## MoNb₂Te₆ (space group C2/m), 2D sheet, 2 layers
GAM results
work function φ: 4.5 eV

## InVSe2 (space group P-6m2), (11-20) surface, 6.6 Å film
r2SCAN results
work function φ: 4.7 eV

## Hf2Se, (0001) film, about 12 Å thick, with Ti for the outermost Hf
LDA results
work function φ: 4.2 eV

## FeCo2Pt (space group P4mm), (110) surface, 3.7 Å film
HSEsol results
remark: doubtful: the cells may be in different spin or electronic states, so their differences needn't come from the stated change
work function φ: 4.6 eV

## CrCoP (space group Pnma), (010) surface, 7.0 Å film
HLE17 results
remark: doubtful
work function φ: 5.0 eV

## Al₃CuCo₂ (space group P4/mmm), (110) face, 8.0 Å film
SOGGA results
work function φ: 4.8 eV

## Ni₄Pd, film, in (110) orientation,, about 9 Å thick ({100} on the underlying cubic axes), with Fe for the outermost Pd
r2SCAN results
work function φ: 4.8 eV

## V₃C (space group Cmcm), (010) face, 12.6 Å film
r2SCAN+rVV10 results
work function φ: 4.4 eV

## Ba2Ag2Sn, (010) film, about 13 Å thick (on the ordered crystal's own axes), with Cu for the outermost Ag
r2SCAN results
work function φ: 2.7 eV

## RhIrLa₂B₂N₂ (space group P-4m2), (001) face, 15.0 Å film
MGGAC results
work function φ: 1.7 eV

## AlCo₄W (space group P-3m1), (10-10) face, 8.0 Å film
HISS results
work function φ: 4.6 eV

## ordered PdTe₀.₅SeS₀.₅ (space group P2₁), (100) face, 12.2 Å film
HSE06 results
remark: doubtful: this k-mesh is coarse for a metal
work function φ: 4.3 eV

## NiSe (space group R-3m), sheet, 2 layers
optB86b-vdW results
work function φ: 4.8 eV

## AlGaAu₂Ca (space group P4/nmm), (100) face, 8.6 Å film
PBEsol results
work function φ: 4.0 eV

## Pd₄Sc₃Mg₂ (space group P-3m1), (0001) face, 8.7 Å film
r2SCAN results
work function φ: 2.8 eV

## BaSr2FeO5 (space group Immm), (010) surface, 8.8 Å film
HSE06 results
remark: doubtful
work function φ: 3.5 eV

## ZrHf₂S₄Se₂, neutral Se monovacancy (next to 1 Hf and 2 Zr) in a sheet, 27-atom cell
LDA results
work function φ: 5.2 eV

## Ag₂ClF₂ (space group Fddd), (001) face, 4.7 Å film
PBEsol results
work function φ: 6.5 eV

## ScTi2Co3 (space group P4/mmm), (101) surface, 11.3 Å film
r2SCAN results
remark: doubtful
work function φ: 3.5 eV

## ordered Ba₀.₅Ca₀.₅CuSi (space group P-3m1), (11-20) face, 6.1 Å film
PBEsol results
work function φ: 3.2 eV

## Cu₄Ni₅Co (space group P4/mmm), (110) face, 7.0 Å film
HSE06 results
remark: doubtful: the cells may be in different spin or electronic states, so their differences needn't come from the stated change
work function φ: 4.2 eV

## AlMnSi (space group P4/nmm), (001) face, 11.4 Å film
LDA results
work function φ: 4.8 eV

## Co₂ZrAs₂ (space group P4/nmm), (100) face, 4.0 Å film
PBEsol results
work function φ: 4.4 eV

## In₂Ta₃Se₆ (space group R32), (10-11) face, 5.0 Å film
LDA results
work function φ: 4.6 eV